DFT results

Na2CdO2 (P42/nmc) was studied in a learned potential, which relaxed it where DFT didn't, where its MLIP equilibrium volume V0 equals 14.85 A^3/atom, its ML-potential formation energy at its own relaxed geometry equals -1.281 eV per atom and its energy above the hull after geometry optimization with a machine-learning force field alone equals 110 meV atom⁻¹.

Within a learned potential, which relaxed it where DFT didn't, monoclinic barium chromium selenide BaCrSe3 (P21/c) is found to have a MLIP equilibrium volume V0 of 26.97 A^3/atom, a ML-potential formation energy at its own relaxed geometry of -1.300 eV per atom and an energy above the hull after geometry optimization with a machine-learning force field alone of 28 meV atom⁻¹.

Within a learned potential, which relaxed it where DFT didn't, tetragonal Ni2BH (I4/mcm) is found to have a MLIP equilibrium volume V0 of 7.04 A^3/atom, a ML-potential formation energy at its own relaxed geometry of -0.099 eV per atom and an energy above the hull after geometry optimization with a machine-learning force field alone of 119 meV atom⁻¹.

Within the learned potential PET-MAD, at its own relaxed structure and not DFT's, orthorhombic sodium tungsten nitride Na3WN3 (Cmcm) is found to have a MLIP equilibrium volume V0 of 15.67 A^3/atom, a ML-potential formation energy at its own relaxed geometry of -0.600 eV per atom and an energy above the hull after geometry optimization with a machine-learning force field alone of 11 meV atom⁻¹.

trigonal Pb6P2S11 (P-3) was studied in a learned potential, which relaxed it where DFT didn't, where its MLIP equilibrium volume V0 equals 27.70 A^3/atom, its ML-potential formation energy at its own relaxed geometry equals -0.331 eV per atom and its energy above the hull after geometry optimization with a machine-learning force field alone equals 144 meV atom⁻¹.

Within the learned potential PET-MAD, at its own relaxed structure and not DFT's, Li3Sc6Ag5Si4 (P-62m) is found to have a MLIP equilibrium volume V0 of 17.96 A^3/atom, a ML-potential formation energy at its own relaxed geometry of -0.478 eV per atom and an energy above the hull after geometry optimization with a machine-learning force field alone of 51 meV atom⁻¹.

orthorhombic scandium vanadium iron silicide ScVFe4Si4 (Pmc21) was studied in a learned potential, which relaxed it where DFT didn't, where its MLIP equilibrium volume V0 equals 12.41 A^3/atom, its ML-potential formation energy at its own relaxed geometry equals -0.457 eV per atom and its energy above the hull after geometry optimization with a machine-learning force field alone equals 53 meV atom⁻¹.

Within a learned potential, which relaxed it where DFT didn't, Rb4CrAsP2 (I4/m) is found to have a MLIP equilibrium volume V0 of 29.44 A^3/atom, a ML-potential formation energy at its own relaxed geometry of -0.349 eV per atom and an energy above the hull after geometry optimization with a machine-learning force field alone of 77 meV atom⁻¹.

orthorhombic cesium calcium iron telluride CsCaFeTe3 (Cmcm) was studied in a learned potential, which relaxed it where DFT didn't, where its MLIP equilibrium volume V0 equals 36.36 A^3/atom, its ML-potential formation energy at its own relaxed geometry equals -0.981 eV per atom and its energy above the hull after geometry optimization with a machine-learning force field alone equals 44 meV atom⁻¹.

Within a learned potential, which relaxed it where DFT didn't, Na4CrSe5 (P2/m) is found to have a MLIP equilibrium volume V0 of 23.66 A^3/atom, a ML-potential formation energy at its own relaxed geometry of -0.924 eV per atom and an energy above the hull after geometry optimization with a machine-learning force field alone of 80 meV atom⁻¹.

Within the learned potential PET-OMATPES, at its own relaxed structure and not DFT's, orthorhombic calcium nickel arsenide CaNi4As4 (Cmmm) is found to have a MLIP equilibrium volume V0 of 17.47 A^3/atom, a ML-potential formation energy at its own relaxed geometry of -0.458 eV per atom and an energy above the hull after geometry optimization with a machine-learning force field alone of 75 meV atom⁻¹.

hexagonal BaRhPdZn3 intermetallic (P-6m2) was studied in a learned potential, which relaxed it where DFT didn't, where its MLIP equilibrium volume V0 equals 19.08 A^3/atom, its ML-potential formation energy at its own relaxed geometry equals -0.446 eV per atom and its energy above the hull after geometry optimization with a machine-learning force field alone equals 38 meV atom⁻¹.

tetragonal Na2BaAsO4F (I4/mcm) was studied in the learned potential PET-MAD, at its own relaxed structure and not DFT's, where its MLIP equilibrium volume V0 equals 14.21 A^3/atom, its ML-potential formation energy at its own relaxed geometry equals -2.408 eV per atom and its energy above the hull after geometry optimization with a machine-learning force field alone equals 26 meV atom⁻¹.

Li2V8O5N5 (P3m1) was studied in the learned potential PET-OMATPES, at its own relaxed structure and not DFT's, where its MLIP equilibrium volume V0 equals 8.40 A^3/atom, its ML-potential formation energy at its own relaxed geometry equals -1.872 eV per atom and its energy above the hull after geometry optimization with a machine-learning force field alone equals 44 meV atom⁻¹.

Within a learned potential, which relaxed it where DFT didn't, monoclinic Na6Mn5Te6Se2 (C2) is found to have a MLIP equilibrium volume V0 of 30.21 A^3/atom, a ML-potential formation energy at its own relaxed geometry of -0.858 eV per atom and an energy above the hull after geometry optimization with a machine-learning force field alone of 61 meV atom⁻¹.

Within the learned potential PET-OMATPES, at its own relaxed structure and not DFT's, tetragonal manganese osmium phosphide Mn2OsP2 (P-4m2) is found to have a MLIP equilibrium volume V0 of 13.33 A^3/atom, a ML-potential formation energy at its own relaxed geometry of -0.461 eV per atom and an energy above the hull after geometry optimization with a machine-learning force field alone of 112 meV atom⁻¹.